crystal; space group; case; functional; result; experimental value
titanium orthosilicate; Pmn21; -; rigid-ion Morse (force field); lowest optical phonon frequency at Γ (imaginary shown as negative) -33.92 cm⁻¹; -
Hg3S2Se; Imm2; -; r²SCAN+D3(BJ); lowest optical phonon frequency at Γ (imaginary shown as negative) 16.99 cm⁻¹; -
ordered In0.75Ga0.125Al0.125P; Pm; -; PET-OMAD-S (machine-learned potential); lowest optical phonon frequency at Γ (imaginary shown as negative) 44.68 cm⁻¹; -
dicopper oxide; R-3m; uniaxial strain ε = +2.4% along [1-100]; PET-OMAD-S (machine-learned potential); lowest optical phonon frequency at Γ (imaginary shown as negative) 90.13 cm⁻¹; -
GeBi2SeTe3; Imm2; -; PET-OMAD-S (machine-learned potential); lowest optical phonon frequency at Γ (imaginary shown as negative) -64.70 cm⁻¹; -
NaInS2; R-3m; in the NaBiS2 lattice; MACE-MPA-0 (machine-learned potential); lowest optical phonon frequency at Γ (imaginary shown as negative) 86.88 cm⁻¹; -
ordered Sn0.5Ge0.5O2; Cmmm; (001) plane strained biaxially by -2%; DFT-PBEsol; lowest optical phonon frequency at Γ (imaginary shown as negative) 99.98 cm⁻¹; -
ordered Hg0.5Zn0.5Te; P-4m2; -; DFT-PBEsol; lowest optical phonon frequency at Γ (imaginary shown as negative) 32.16 cm⁻¹; -
hafnium silicon selenide; P4/nmm; (001) plane strained biaxially by -2%; DFT-PBEsol; lowest optical phonon frequency at Γ (imaginary shown as negative) 97.27 cm⁻¹; -
Hf2ZrTiSi4; Pmm2; -; PET-MAD-S 1.6 (machine-learned potential); lowest optical phonon frequency at Γ (imaginary shown as negative) 37.97 cm⁻¹; -
zirconium ditelluride; P-3m1; (0001) plane strained biaxially by +3%; DFT (LDA); lowest optical phonon frequency at Γ (imaginary shown as negative) 103.6 cm⁻¹; -
ordered Ge0.5Si0.5C; P3m1; -; GFN1-xTB (tight binding); lowest optical phonon frequency at Γ (imaginary shown as negative) 181.2 cm⁻¹; -
KCdBi; P4/nmm; -; DFT-PBEsol; lowest optical phonon frequency at Γ (imaginary shown as negative) 26.84 cm⁻¹; -
TaW; Cmmm; (001) in-plane biaxial strain of +2.4%, no out-of-plane cell relaxation; rev-vdW-DF2; lowest optical phonon frequency at Γ (imaginary shown as negative) 135.3 cm⁻¹; -
lithium indium oxide; R-3m; uniaxial [0001] strain of +1.5%, laterally clamped; PET-OMAD-S (machine-learned potential); lowest optical phonon frequency at Γ (imaginary shown as negative) 89.61 cm⁻¹; -
TiW; Pm-3m; (001) plane strained biaxially by -1%; EAM (force field); lowest optical phonon frequency at Γ (imaginary shown as negative) 252.9 cm⁻¹; -
CdZnSeTe; Pmm2; -; DFT (LDA); lowest optical phonon frequency at Γ (imaginary shown as negative) 43.88 cm⁻¹; -
Ga2STe2; R3m; -; DFT (LDA); lowest optical phonon frequency at Γ (imaginary shown as negative) 15.32 cm⁻¹; -
rhombohedral BFO; -; under 5 GPa pressure; SevenNet-l3i5 (machine-learned potential); lowest optical phonon frequency at Γ (imaginary shown as negative) 100.8 cm⁻¹; -
Mg2HgSeTe2; P3m1; in the Cd2HgSeTe2 lattice; DFT-PBEsol; lowest optical phonon frequency at Γ (imaginary shown as negative) 25.13 cm⁻¹; -
zinc-blende ZnS; F-43m; -1.6% uniaxial strain along [110]; DFT-PBE; "lowest optical phonon frequency at Γ (imaginary shown as negative) 262.1 cm⁻¹; average electronic part of the relative permittivity 6.001; directionally averaged long-wavelength refractive index 2.450"; "unstrained ZnS (sphalerite, F-43m): refractive index 2.35 (at 589 nm); unstrained ZnS (zincblende, F-43m): electronic permittivity 5.07"
Ge3ZrSn2O9; P-3m1; -; SevenNet-0 (machine-learned potential); lowest optical phonon frequency at Γ (imaginary shown as negative) -318.5 cm⁻¹; -
4H-Ge; P63/mmc; +1.12% shear strain between [1-100] and [0001]; DFT-PBEsol; lowest optical phonon frequency at Γ (imaginary shown as negative) 46.82 cm⁻¹; -
TaCu; P-6m2; -; DFT (LDA); lowest optical phonon frequency at Γ (imaginary shown as negative) 116.2 cm⁻¹; -